First-principles data

* ordered W0.5Mo0.5 (No. 8): DFT (r2SCAN) bare conduction-electron plasma energy E_p 7.60 eV, lowest bulk plasmon energy 10.72 eV, solar absorptance α_s (opaque) 36 %, fraction of daylight transmitted by a 10-nm-thick film 16 %, spectral extent of optical hyperbolicity 0.00 eV, mean imaginary dielectric constant ε₂ due to interband transitions at wavelengths of 800 to 2500 nm 20
* Ti4GaC2Se (No. 187): DFT (r2SCAN) bare conduction-electron plasma energy E_p 3.07 eV, smallest principal value of unscreened ħω_p 2.30 eV, lowest bulk plasmon energy 20.19 eV, solar absorptance α_s (opaque) 47 %, fraction of daylight transmitted by a 10-nm-thick film 28 %, spectral extent of optical hyperbolicity 0.00 eV
* Ba2PdZnAl6 (R-3m): DFT (r2SCAN) bare conduction-electron plasma energy E_p 3.66 eV, smallest principal value of unscreened ħω_p 3.35 eV, lowest bulk plasmon energy 11.34 eV, solar absorptance α_s (opaque) 42 %, fraction of daylight transmitted by a 10-nm-thick film 17 %, spectral extent of optical hyperbolicity 0.00 eV
* β-Be: DFT (r2SCAN) bare conduction-electron plasma energy E_p 7.54 eV, lowest bulk plasmon energy 19.01 eV, solar absorptance α_s (opaque) 39 %, fraction of daylight transmitted by a 10-nm-thick film 38 %, mean imaginary dielectric constant ε₂ due to interband transitions at wavelengths of 800 to 2500 nm 8.9
* CaSnSb (No. 63): r²SCAN+rVV10 bare conduction-electron plasma energy E_p 5.76 eV, smallest principal value of unscreened ħω_p 5.18 eV, lowest bulk plasmon energy 13.79 eV, plasmonic figure of merit −ε′/ε″ at 633 nm 0.56, solar absorptance α_s (opaque) 30 %, fraction of daylight transmitted by a 10-nm-thick film 24 %
* CaAg3In3 (Pmmn): DFT (r2SCAN) bare conduction-electron plasma energy E_p 4.74 eV, smallest principal value of unscreened ħω_p 4.15 eV, lowest bulk plasmon energy 10.21 eV, plasmonic figure of merit −ε′/ε″ at 633 nm 0.88, solar absorptance α_s (opaque) 27 %, fraction of daylight transmitted by a 10-nm-thick film 24 %
* Mg3RhCu2 (No. 123): DFT (r2SCAN) bare conduction-electron plasma energy E_p 6.54 eV, smallest principal value of unscreened ħω_p 6.33 eV, lowest bulk plasmon energy 14.28 eV, plasmonic figure of merit −ε′/ε″ at 633 nm 1.4, solar absorptance α_s (opaque) 24 %, fraction of daylight transmitted by a 10-nm-thick film 34 %
* LaCu4Si3 (No. 123): DFT (r2SCAN) bare conduction-electron plasma energy E_p 5.57 eV, smallest principal value of unscreened ħω_p 4.96 eV, lowest bulk plasmon energy 15.13 eV, plasmonic figure of merit −ε′/ε″ at 633 nm 0.13, solar absorptance α_s (opaque) 42 %, fraction of daylight transmitted by a 10-nm-thick film 41 %
* CaMgRh (No. 74): DFT (r2SCAN) bare conduction-electron plasma energy E_p 4.27 eV, smallest principal value of unscreened ħω_p 3.63 eV, lowest bulk plasmon energy 7.95 eV, plasmonic figure of merit −ε′/ε″ at 633 nm 0.27, solar absorptance α_s (opaque) 42 %, fraction of daylight transmitted by a 10-nm-thick film 33 %
* Y2CuAuAl6 (No. 99): DFT (r2SCAN) bare conduction-electron plasma energy E_p 4.28 eV, smallest principal value of unscreened ħω_p 3.40 eV, lowest bulk plasmon energy 14.12 eV, plasmonic figure of merit −ε′/ε″ at 633 nm 0.01, solar absorptance α_s (opaque) 40 %, fraction of daylight transmitted by a 10-nm-thick film 17 %
* ZrCo4Al (No. 216): DFT (r2SCAN) bare conduction-electron plasma energy E_p 3.26 eV, lowest bulk plasmon energy 16.55 eV, plasmonic figure of merit −ε′/ε″ at 633 nm 0.16, solar absorptance α_s (opaque) 39 %, fraction of daylight transmitted by a 10-nm-thick film 21 %, mean imaginary dielectric constant ε₂ due to interband transitions at wavelengths of 800 to 2500 nm 51
* Nb4ZnC2 (No. 63): DFT (r2SCAN) bare conduction-electron plasma energy E_p 3.08 eV, smallest principal value of unscreened ħω_p 1.82 eV, lowest bulk plasmon energy 20.61 eV, solar absorptance α_s (opaque) 45 %, fraction of daylight transmitted by a 10-nm-thick film 23 %, spectral extent of optical hyperbolicity 0.00 eV
* MgAu4Bi5 (No. 12): r²SCAN+rVV10 bare conduction-electron plasma energy E_p 3.75 eV, smallest principal value of unscreened ħω_p 3.00 eV, lowest bulk plasmon energy 11.27 eV, plasmonic figure of merit −ε′/ε″ at 633 nm 0.33, solar absorptance α_s (opaque) 35 %, fraction of daylight transmitted by a 10-nm-thick film 18 %
* NbNi2Se3 (No. 11): r²SCAN+rVV10 bare conduction-electron plasma energy E_p 1.83 eV, smallest principal value of unscreened ħω_p 0.94 eV, lowest bulk plasmon energy 20.03 eV, solar absorptance α_s (opaque) 60 %, fraction of daylight transmitted by a 10-nm-thick film 31 %, spectral extent of optical hyperbolicity 0.00 eV
* La2Pd3Ga (No. 69): DFT (r2SCAN) bare conduction-electron plasma energy E_p 3.34 eV, smallest principal value of unscreened ħω_p 3.04 eV, lowest bulk plasmon energy 10.97 eV, plasmonic figure of merit −ε′/ε″ at 633 nm 0.19, solar absorptance α_s (opaque) 42 %, fraction of daylight transmitted by a 10-nm-thick film 36 %
* Ca3YZn4 (No. 123): DFT (r2SCAN) bare conduction-electron plasma energy E_p 4.80 eV, smallest principal value of unscreened ħω_p 3.75 eV, lowest bulk plasmon energy 11.96 eV, plasmonic figure of merit −ε′/ε″ at 633 nm 0.41, solar absorptance α_s (opaque) 36 %, fraction of daylight transmitted by a 10-nm-thick film 37 %
* AgIn2Ga (No. 123): DFT (r2SCAN) bare conduction-electron plasma energy E_p 8.81 eV, smallest principal value of unscreened ħω_p 7.31 eV, lowest bulk plasmon energy 11.57 eV, plasmonic figure of merit −ε′/ε″ at 633 nm 1.7, solar absorptance α_s (opaque) 13 %, fraction of daylight transmitted by a 10-nm-thick film 13 %
* alpha-CaGe2: DFT (r2SCAN) bare conduction-electron plasma energy E_p 1.51 eV, smallest principal value of unscreened ħω_p 1.43 eV, lowest bulk plasmon energy 14.33 eV, interband absorption edge 0.58 eV, solar absorptance α_s (opaque) 57 %, fraction of daylight transmitted by a 10-nm-thick film 24 %
* TiTa2Ru (No. 139): DFT (r2SCAN) bare conduction-electron plasma energy E_p 5.12 eV, smallest principal value of unscreened ħω_p 3.31 eV, lowest bulk plasmon energy 10.16 eV, solar absorptance α_s (opaque) 39 %, fraction of daylight transmitted by a 10-nm-thick film 19 %, spectral extent of optical hyperbolicity 0.00 eV
* Sr4Cu3Ag (Pmm2): DFT (r2SCAN) bare conduction-electron plasma energy E_p 4.15 eV, smallest principal value of unscreened ħω_p 3.11 eV, lowest bulk plasmon energy 5.24 eV, plasmonic figure of merit −ε′/ε″ at 633 nm 0.82, solar absorptance α_s (opaque) 37 %, fraction of daylight transmitted by a 10-nm-thick film 45 %
* La2Ni4AuSi3 (No. 115): DFT (r2SCAN) bare conduction-electron plasma energy E_p 4.09 eV, smallest principal value of unscreened ħω_p 2.67 eV, lowest bulk plasmon energy 14.43 eV, plasmonic figure of merit −ε′/ε″ at 633 nm 0.14, solar absorptance α_s (opaque) 42 %, fraction of daylight transmitted by a 10-nm-thick film 29 %
* Nb4MoSn2Si (I4/mcm): DFT (r2SCAN) bare conduction-electron plasma energy E_p 2.98 eV, smallest principal value of unscreened ħω_p 2.67 eV, lowest bulk plasmon energy 19.43 eV, solar absorptance α_s (opaque) 41 %, fraction of daylight transmitted by a 10-nm-thick film 20 %, spectral extent of optical hyperbolicity 0.00 eV
* TbOsGa3 (No. 221): DFT (r2SCAN) bare conduction-electron plasma energy E_p 3.56 eV, solar absorptance α_s (opaque) 48 %, fraction of daylight transmitted by a 10-nm-thick film 21 %, mean imaginary dielectric constant ε₂ due to interband transitions at wavelengths of 800 to 2500 nm 21
* Rh2AgSn2 (P4/mbm): DFT (r2SCAN) bare conduction-electron plasma energy E_p 4.20 eV, lowest bulk plasmon energy 12.10 eV, solar absorptance α_s (opaque) 49 %, fraction of daylight transmitted by a 10-nm-thick film 30 %, spectral extent of optical hyperbolicity 0.00 eV, mean imaginary dielectric constant ε₂ due to interband transitions at wavelengths of 800 to 2500 nm 20
* InTiSe2 (No. 160): DFT (r2SCAN) bare conduction-electron plasma energy E_p 3.38 eV, smallest principal value of unscreened ħω_p 1.61 eV, lowest bulk plasmon energy 7.42 eV, solar absorptance α_s (opaque) 53 %, fraction of daylight transmitted by a 10-nm-thick film 49 %, spectral extent of optical hyperbolicity 0.00 eV
* Ag9GaAl2 (P4/mmm): DFT (r2SCAN) bare conduction-electron plasma energy E_p 7.86 eV, smallest principal value of unscreened ħω_p 7.78 eV, plasmonic figure of merit −ε′/ε″ at 633 nm 2.1, solar absorptance α_s (opaque) 18 %, fraction of daylight transmitted by a 10-nm-thick film 37 %, spectral extent of optical hyperbolicity 0.00 eV
* BaHg4 (No. 139): DFT (r2SCAN) bare conduction-electron plasma energy E_p 4.05 eV, smallest principal value of unscreened ħω_p 3.67 eV, lowest bulk plasmon energy 6.63 eV, plasmonic figure of merit −ε′/ε″ at 633 nm 0.49, solar absorptance α_s (opaque) 36 %, fraction of daylight transmitted by a 10-nm-thick film 25 %
* Sn (No. 87): DFT (r2SCAN) bare conduction-electron plasma energy E_p 7.88 eV, smallest principal value of unscreened ħω_p 7.60 eV, lowest bulk plasmon energy 13.54 eV, plasmonic figure of merit −ε′/ε″ at 633 nm 1.9, solar absorptance α_s (opaque) 13 %, fraction of daylight transmitted by a 10-nm-thick film 14 %
* Pt3GaB (No. 11): DFT (r2SCAN) bare conduction-electron plasma energy E_p 4.69 eV, smallest principal value of unscreened ħω_p 3.51 eV, lowest bulk plasmon energy 19.22 eV, solar absorptance α_s (opaque) 43 %, fraction of daylight transmitted by a 10-nm-thick film 23 %, spectral extent of optical hyperbolicity 0.00 eV
* CaScZn4 (No. 47): DFT (r2SCAN) bare conduction-electron plasma energy E_p 4.83 eV, smallest principal value of unscreened ħω_p 3.75 eV, lowest bulk plasmon energy 12.35 eV, plasmonic figure of merit −ε′/ε″ at 633 nm 0.67, solar absorptance α_s (opaque) 35 %, fraction of daylight transmitted by a 10-nm-thick film 38 %
* Cu2ZnIn (No. 123): DFT (r2SCAN) bare conduction-electron plasma energy E_p 7.88 eV, smallest principal value of unscreened ħω_p 6.64 eV, lowest bulk plasmon energy 12.96 eV, plasmonic figure of merit −ε′/ε″ at 633 nm 0.43, solar absorptance α_s (opaque) 27 %, fraction of daylight transmitted by a 10-nm-thick film 12 %
* La2Rh3Ir2B4 (No. 69): DFT (r2SCAN) bare conduction-electron plasma energy E_p 2.63 eV, smallest principal value of unscreened ħω_p 1.88 eV, lowest bulk plasmon energy 13.17 eV, solar absorptance α_s (opaque) 48 %, fraction of daylight transmitted by a 10-nm-thick film 25 %, spectral extent of optical hyperbolicity 0.00 eV